Calculations on monoclinic ordered Mo0.5W0.5Au5 (#12) with r²SCAN (remark: doubtful: the cells may be in different spin or electronic states, so their differences needn't come from the stated change) yield an alloy formation enthalpy from the Cmmm parent compounds WAu5 and MoAu5 of -10.74 meV per atom.